crystal & symmetry & case & method & remark & formation energy [eV] \\
\hline
ordered Ga$_{0.5}$Al$_{0.5}$Sb & C222 & neutral native Ga interstitial (Ga$_\text{i}$), 24-atom supercell, referenced to the pure elements & PBEsol+D3(BJ) & doubtful: it includes the strain energy of another functional's geometry & 1.34 \\
Mg$_{14}$GaSn & Amm2 & neutral native Mg interstitial (Mg$_\text{i}$), 32-atom supercell, referenced to the pure elements & PET-MAD-S 1.6 (machine-learned potential) & - & 1.15 \\